Calculated properties

| Formula | Space group | Case | Method | Result |
|---|---|---|---|---|
| GaS3Sc | #156 | - | PBE+D3(BJ) | formation energy from the elements -1.41 eV per atom |
| CNNbTa(11-20) slab | #156 | 6.0 Å film | GGA-PBEsol | E_surf 3.27 J m-2 |
| LaO8Si2Ta | #119 | - | GGA-PBE | computed band gap 2.97 eV |
| GeSi2N4 | Pm | C substituting for N (site 5 of 8), 1 in 16 | HSE06@PBE | computed width of the largest electronic gap close to EF 2.580 eV; computed occupied-unoccupied gap 1.903 eV; net spin magnetisation per cell 1 μB; maximum site-projected spin moment 0.237 μB |
| Zr2AlC MAX phase | P63/mmc | (11-20) surface, 4.9 Å film | r²SCAN | E_surf 2.14 J m-2 |
| V3SnO8 | Immm | - | AM05 | formation energy from the elements -2.23 eV per atom |
| CSTl2V(11-20) slab | #187 | 5.2 Å film | GGA-PBEsol | mean distance to the closest neighbouring atom 2.325 angstrom; distance between the top and bottom atomic planes of the slab 4.254 angstrom; minimum distance between any two atoms 1.797 angstrom |
| S4SnTi | #10 | - | PBE+D3(BJ) | near-Fermi-level density of states (DOS, window half-width ≈ 0.4 eV) 0.197 states/eV per atom |
| MnSb2Si(11-20) slab | #156 | 4.0 Å film | DFT-LDA | ionization potential (IP) 4.82 eV |
| Al3B3Ga2N8 | #6 | - | GGA-PBEsol | directionally averaged hole effective mass (harmonic mean) 0.772 m0 |
| PtSi4(101) slab | #125 | 7.3 Å film | GGA-PBE | near-Fermi-level density of states (DOS, window half-width ≈ 0.2 eV) 0.314 states/eV per atom |
| Ba2O9SrTi3 | #8 | - | PBEsol0 | computed width of the largest electronic gap close to EF 4.510 eV; computed occupied-unoccupied gap 4.510 eV |
| O9Pb3Sn2Zr | #38 | - | MACE-MPA-0 (machine-learned potential) | highest zone-center phonon frequency of the computed cell 707.5 1/cm |
| MoSeTe | #186 | - | PBE+D3(BJ) | lattice parameter a 3.381 angstrom; unit-cell parameter c 13.14 angstrom; mass density 7.725 g/cm3; mean distance to the closest neighbouring atom 2.593 angstrom; mean interlayer spacing ⟨d⟩ 6.570 angstrom |
| Al2As2InSb(010) slab | #44 | 6.4 Å film | GGA-PBEsol | mean distance to the closest neighbouring atom 2.543 angstrom; distance between the top and bottom atomic planes of the slab 4.982 angstrom; minimum distance between any two atoms 2.455 angstrom |
| CGe3(11-20) slab | #160 | 7.3 Å film | r²SCAN | EA 4.29 eV |